Computed values

4H-SiC, complex formed by sulfur incorporated on the carbon sublattice and vanadium incorporated on the silicon sublattice, 4H polytype, charge +2, spin 1/2, on the quasi-cubic site of C and the quasi-cubic site of Si, about Cs symmetry, nucleus: V with 4 C at 1.88 to 2.33 Å, 1 S at 2.38 Å and 1 Si at 2.61 Å, part of the defect and with the most spin
functional: PBEsol on HSE06 geometries
local spin population from Voronoi analysis: 0.830 electrons

amorphous oxide of In and Zn in the atomic ratio 1:3, O atom (neighbours Zn at 1.92 Å (which has 4 O), Zn at 1.93 Å (4 O), Zn at 1.96 Å (3 O), Zn at 1.97 Å (4 O); 2.51 Å from the defect) at an O vacancy holding two H (charge 0; as two H on metals; the missing O was bonded to 1 In and 3 Zn; nearest metals In at 2.0 Å, Zn at 2.1 Å, Zn at 2.1 Å, Zn at 2.3 Å and In at 3.3 Å)
functional: r2SCAN meta-GGA
remark: not checked against measurements; a learned potential made the glass; with the core hole its sign may differ
initial-state oxygen 1s core-electron binding energy minus its mean value in the film without defects: -0.50 eV
ΔE_B(O 1s, initial state) with respect to the same site in the defect-free cell: -0.68 eV

isolated Ta_ad on Co(0001) (biaxial tension, ε = 1.5%)
functional: RPBE
nearest Co neighbor distance in the transition-state geometry of the most favorable hop: 2.24 angstrom
vertical distance above the clean surface's outermost atom at the saddle of the minimum-barrier hop: 1.71 angstrom
Bader partial charge at the lowest-barrier hop's transition state: 0.65 e
magnitude of the adatom's Hirshfeld spin moment at the transition state of the lowest-barrier hop: 0.86 μ_B

molybdenite (MoS2) in P63/mmc, chlorine–nitrogen complex (ClS–NS), 2H polytype, at the measured lattice, charge 0, C3v symmetry, local vibrational mode: the 2nd highest of 3
functional: r2SCAN meta-GGA
harmonic wavenumber ν̃: 567 cm^-1
ν̃_harm (¹⁴N → ¹⁵N at the defect's N): 551 cm^-1

baddeleyite (ZrO2), osmium incorporated on the zirconium sublattice (OsZr), charge +1, spin 3/2, about C1 symmetry, nucleus: O with 1 Os at 1.90 Å and 2 Zr at 2.12 to 2.23 Å, 1.9 Å from the atom with the most spin
functional: r2SCAN on HSE06 geometries
remark: in a test radical the isotropic part was over 25% off the all-electron value
¹⁷O isotropic hyperfine coupling constant: -9.42 MHz
¹⁷O dipolar hyperfine coupling T (A∥ = a_iso + 2T): 5.10 MHz

Re_3/β-Si3N4(10-10), NH2 density 4.5 nm⁻², NH density 4.5 nm⁻², most stable configuration found, no reaction with the surface
functional: rev-vdW-DF2
remark: the same calculation in r2SCAN+rVV10 missed its lab check; may include a change of the surface itself; rests on an intact structure that is metastable against reacting with the surface
E_b/n relative to isolated adatoms (positive = attractive): 3.22 eV
energy required to detach a single atom from the cluster onto the bare surface as an isolated adatom: 4.67 eV
ΔE per atom relative to bulk metal: 4.28 eV
mean adsorption energy per atom relative to free atoms (positive = exothermic): 3.80 eV

theta-Al2O3, hafnium–nitrogen complex (HfAl–NO), charge -1, spin 1/2, on the Al site with 6 O at a mean 1.93 Å and the O site with 4 Al at a mean 1.93 Å, about Cs symmetry, nucleus: Al with 4 O at 1.75 to 1.80 Å, 2.98 Å from the atom with the most spin, mean of 2 alike
functional: HSE06 hybrid DFT
remark: the isotropic part lacks core polarization
²⁷Al principal hyperfine constant A_ii (smallest in magnitude): 24.9 MHz
principal ²⁷Al hyperfine coupling of second-largest magnitude: 25.9 MHz
largest-magnitude principal value of the ²⁷Al hyperfine tensor: 48.8 MHz

antipolar orthorhombic (Pbca) ZrO2 with La on 12.5% of the cation sites and compensating vacancies on 3.12% of the O sites, clamped to the polar phase's (001) plane at -2% biaxial strain, in its own lowest orientation, one quasi-random Zr28La4O62 cell
functional: DFT (PBEsol)
remark: not checked against measurements
theoretical band-gap energy (counting any defect levels): 3.50 eV

Ru2Al3 in I4/mmm, Ag on Al's site, the lowest of the inequivalent sites, rich limits set by the pure elements or spontaneous vacancies, ignoring other compounds
functional: RPBE on r2SCAN geometries
remark: not checked against measurements
heat of solution of bulk silver at the Ru-rich limit: 1.42 eV
heat of solution of bulk silver at the Al-rich limit: 2.54 eV

amorphous oxide of In and Ga in the atomic ratio 2:1, In atom (bonded to 6 O; 3.32 Å from the defect) at an O vacancy holding one H (charge -1; as H on metal; the missing O was bonded to 2 In and 2 Ga; nearest metals In at 1.9 Å, Ga at 2.1 Å, In at 2.2 Å, Ga at 2.3 Å and Ga at 3.4 Å)
functional: LAK on r2SCAN geometries
remark: such values missed their lab check, which had only other elements; a learned potential made the glass; it may ionize in a larger cell; metals trap two of the electrons, and in HSE06 such forms are almost never as stable as charge +1; includes a lasting rearrangement of the glass
¹¹⁵In quadrupolar coupling constant C_Q: -155 MHz

amorphous oxide with a metal composition of In:Ga:Zn = 1:1:4, In atom (bonded to 5 O; 3.80 Å from the defect) at an O vacancy with one H 4.2 Å away (charge -1; as H on metal; the missing O was bonded to 1 In and 3 Zn; the metals nearest to the vacant site are Ga at 1.5 Å, In at 1.8 Å, Zn at 2.5 Å, Zn at 2.6 Å and Zn at 3.3 Å)
functional: HSE06 on r2SCAN geometries
remark: such values missed their lab check, which had only other elements; a learned potential made the glass; metals trap two of the electrons, and in HSE06 such forms are almost never as stable as charge +1
¹¹⁵In quadrupolar coupling constant C_Q: -55 MHz

perovskite-type BaTiO3 in which carbon replaces 1 of the titanium atoms in 8 formula units, zero-stress R3m structure, a_pc ≤ b_pc ≤ c_pc, single domain, fixed strain, T = 0 K
functional: r2SCAN+rVV10 with PBEsol's Born charges and ε∞
remark: this method missed its lab check; functionals give different forms of the perovskite cell; the cell is polar, so this may be a frozen ferroelectric's response
c-axis relative permittivity between −1 and +1 MV/cm: 47.3
change in c-axis polarization on applying 1 MV/cm along c with the stiffer polarity: 3.20 μC cm⁻²
energy-storage density W at E = 1 MV/cm (E ∥ c, stiffer polarity): 1.53 J/cm³
electric polarisation induced by a 1 MV/cm field in the more polarisable sense of the c axis: 4.99 μC cm⁻²
electrostatic energy density stored under a field of 1 MV/cm applied in the softer sense of the c axis: 2.80 J/cm³

m-HfO2, tantalum–yttrium complex (TaHf–YHf), charge -1, spin 1/2, about C1 symmetry, nucleus: Hf with 7 O at 2.06 to 2.25 Å, 3.43 Å from the atom with the most spin
functional: HSE06 hybrid DFT
remark: hardly checked against measurements for such a metal; the isotropic part lacks core polarization
principal component of A(¹⁷⁷Hf) with the smallest absolute value: 10.4 MHz
¹⁷⁷Hf A-tensor eigenvalue of intermediate magnitude: 10.7 MHz
largest-magnitude principal value of the ¹⁷⁷Hf hyperfine tensor: 11.4 MHz

bare Ru(0001), band of the Hf-Cl stretch of Cl bonded to Hf (one mode per cell) at the reacting site after the step HfCl4 → HfCl3* + Cl*, 1.0 nm² cell
functional: r2SCAN+rVV10
remark: not checked against measurements; the product may have lower forms
infrared intensity per cell for polarization perpendicular to the surface: 21 km/mol

product complex of the gas-phase ligand exchange Mo((CH3)3CN)2(N(CH3)2)2 + AlH(CH3)2 → MoH((CH3)3CN)2(N(CH3)2) + Al(N(CH3)2)(CH3)2, calculated as a singlet
functional: ωB97X-D3(BJ)
molybdenum–nitrogen distance for the bond that the reaction cleaves: 2.24 angstrom
Mayer bond order of the reaction's scissile Mo–N bond: 0.52
aluminum–hydrogen distance for the bond that the reaction cleaves: 4.06 angstrom
Mayer bond order of the reaction's scissile Al–H bond: 0.00
r_Mo–H (bond formed during the reaction): 1.71 angstrom
Mayer bond order for the molybdenum–hydrogen bond established in the course of the reaction: 0.84

Si(100)-2×1 with the dangling bond of every dimer atom saturated by one Cl, etch step ClF3(g) → ClF (near the surface, with no covalent bond to it) + F (held as an anion, near the surface but with no covalent bond to it) + F (on the site's own Si), with the surface's Si-Si parted (the first reaction of ClF3 near the Si-Si dimer bond of (*Si)2(*SiCl)SiCl), cell area 1.18 nm²
functional: RPBE//r2SCAN+rVV10
remark: not checked against measurements
initial-state adsorption energy E_ad (negative for binding): 0.54 eV

clean Mo(110), band of the antisymmetric C-H stretch of CH2 bonded to C and Zn (mixed with the antisymmetric C-H stretch of CH3 bonded to C; one mode per cell) at the reacting site after the step ZnEt2 → ZnEt* + Et*, 1.1 nm² surface cell
functional: r2SCAN+rVV10
remark: the product may have lower forms
average bond length for the stretching mode: 1.096 angstrom
axial component of the bond's Cartesian interatomic force constant: 29.2 eV/Å²
assigned motion's contribution to the vibrational band: 68 %

amorphous oxide with a metal composition of In:Ga:Zn = 4:1:1, In atom (bonded to 5 O at 2.05 to 2.23 Å), defect-free, melt-quenched sample 7
functional: r2SCAN meta-GGA
remark: such values missed their lab check, which had only other elements; a learned potential made the glass
¹¹⁵In quadrupolar coupling constant C_Q: 298 MHz
electric field gradient asymmetry parameter: 0.22

phosphorus-doped R3m InGaZnO4 with a dopant concentration of 1.4×10²¹ cm⁻³ (11.1% of the gallium sites), Ga/Zn layer-ordered crystal, periodic neutral dopants on C_s sites, pristine r2SCAN cell, no SOC
functional: HSE06 on r2SCAN geometries
remark: this method missed its lab check; another form is close in energy, and other methods may prefer it
theoretical energy gap change of the dopant-free host with an equal number of excess electrons in a homogeneous neutralizing background: -0.200 eV
optical band gap widening (undoped host, same electron concentration, jellium background): 1.808 eV
optical effective mass of the undoped host with the same number of electrons added in a jellium background: 0.593 m₀
bare plasma frequency ω_p of the dopant-free host with equally many electrons in jellium: 2.52 eV

indium aluminum phosphide InAlP2 in P-4m2, rhodium incorporated on the aluminum sublattice (RhAl), using elemental reference phases for the atomic chemical potentials
functional: r2SCAN with HSE06 band edges
remark: a lower state may be missing; not checked against measurements
defect formation energy at mid-gap: 2.19 eV
most stable charge state with the Fermi level at midgap: 0.00 e

CHCHCCH(O)CH2CH2CC* + O* -> CHCHCCH(O)CH2CHCC* + OH* on Rh (100)
functional: r2SCAN+rVV10//rev-vdW-DF2
remark: not checked against measurements
ΔE_rxn (species adsorbed separately): 0.48 eV

Sb substituting for one Si atom at a depth of 0.7 Å in Si/Ti-terminated TiSi(210), axis convention b < c < a
functional: RPBE on rescaled rev-vdW-DF2 geometries
remark: the same calculation in rev-vdW-DF2 missed its lab check on pure metals
reaction energy of Sb-for-Si substitution by SbH3 gas, with 3/2 H2(g) and solid Si as by-products: -0.38 eV
E_segr from a like site at 5.0 Å depth to this site (negative if exothermic): -1.30 eV

gaseous TiCl4(thf), name: tetrachloro(tetrahydrofuran)titanium
functional: binary-encounter-Bethe (BEB) theory on Hartree-Fock orbitals with an ωB97M-V threshold
remark: not checked against measurements
maximum total electron-impact ionization cross section: 25.7 Å²
electron energy at which the ionization cross section peaks: 76 eV

substitutional carbon on the oxygen site with additional hydrogen in the vicinity of the amorphous Al2O3/bixbyite In2O3(001) interface, site in bixbyite In2O3, depth 6.2 Å, origin at interface 1
functional: HSE06 hybrid DFT
remark: one site in one model; includes a wider rearrangement of the stack; an unsure charge correction; its depth differs with its charge; the passivant doesn't stay bonded at the defect; not checked against measurements
defect passivation energy for atom exchange with H2 molecules at a mid-gap Fermi level in bixbyite-type In2O3 (negative when exothermic): -0.45 eV

strontium- and silicon-codoped wurtzite AlN, with 8.33% and 8.33% of cation sites occupied, respectively, zero external stress, single Al40Sr4Si4N48 SQS cell, concerted ferroelectric switching via layered hexagonal geometry
functional: r2SCAN meta-GGA
remark: the same calculation in r2SCAN+rVV10 missed its lab check; real films switch at far lower fields
homogeneous-switching coercive field from the path's steepest slope, forward: 39.0 MV/cm
theoretical intrinsic coercivity from the steepest slope of the polarization-reversal path, backward: 39.6 MV/cm

Ir-Al compound IrAl in Pm-3m, (111) surface plane, 15.5 Å thick slab with Al- and Ir-terminated faces, cleaved between planes 0.86 Å apart, relaxed in a (1×1) surface cell
functional: r2SCAN meta-GGA
remark: r2SCAN probably overstates the clean faces' magnetism
E_vac − E_F (on the side cut with Al outermost): 4.76 eV
E_vac − E_F (on the side cut with Ir outermost): 4.79 eV

PH* → H* + P* on Al-terminated NiAl(100)
functional: RPBE//rev-vdW-DF2
remark: not checked against measurements
ΔE_rxn (species adsorbed separately): -0.60 eV

amorphous In-Ga oxide (In:Ga = 1:1), In atom (with a share of the trapped electrons; neighbours O at 2.12, 2.14, 2.20 and 2.25 Å; H at 1.80 Å; nearest metal In at 3.10 Å; 1.8 Å from the defect) at an O vacancy with one H 2.6 Å away (charge -1; as H on metal; the missing O was bonded to 2 In and 1 Ga; the metals nearest to the vacant site are Ga at 1.6 Å, In at 1.9 Å, In at 2.0 Å, Ga at 3.6 Å and In at 3.7 Å)
functional: HSE06 on r2SCAN geometries
remark: such values missed their lab check, which had only other elements; a learned potential made the glass; metals trap two of the electrons, and in HSE06 such forms are almost never as stable as charge +1
¹¹⁵In quadrupolar coupling constant C_Q: -304 MHz
electric field gradient asymmetry parameter: 0.63

tin oxide SnO2 in P42/mnm, rutile type, tensile loading in the [100] direction, transverse and shear stresses relaxed
functional: r2SCAN meta-GGA
volume strain ε_V in tension at ε = 15%: 3.6 %
volume strain ε_V in tension at ε = 17.5%: 4.3 %
volume strain ε_V in tension at ε = 20%: 5.2 %
volume strain ε_V in tension at ε = 22.5%: 6.3 %

beta-YF3, bromine incorporated on the fluorine sublattice (BrF), Wyckoff 4c, local environment 3 × Y and 8 × F, avg. neighbor distance 2.63 Å
functional: G0W0@r2SCAN + r2SCAN relaxation energies
remark: the host's gap may be too narrow; not converged with the cell's size; not checked against measurements
(+1/+2) CTL above the VBM: 3.12 eV
(0/+1) CTL above the VBM: 3.58 eV

clean Ir(111), ordered monolayer of the alkyne C6H10 (R-C≡CH → RCC* + ½ H2, R = butyl), coverage 5.24 molecules nm⁻², 1 per surface cell
functional: optB88-vdW on rev-vdW-DF2 geometries
remark: this kind of calculation missed its lab check; such changes were mostly too negative; noisy by about 0.05 eV
change in work function after coating (Δφ): -2.56 eV

gas-phase dissociative electron attachment e⁻ + Y(OH)(OiPr)2 → Y(OiPr)2 + OH⁻
functional: ωB97M-V//ωB97X-D3(BJ)
remark: not checked against measurements
thermochemical reaction threshold ΔE(0 K): 3.62 eV